First-principles data

CH₃OH(ad) → CH₃O(ad) + H(ad) on EtCp/Ru(0001) (EtCp precoverage 1.3 × 10¹⁴ cm⁻²), simulation cell of 1.59 nm² in the surface plane by rev-vdW-DF2 (remark: this method missed its lab check on clean surfaces' barriers; the clean surface's cell may differ in width) => ΔE_TS relative to the clean surface (gas-phase reference for both) -0.09 eV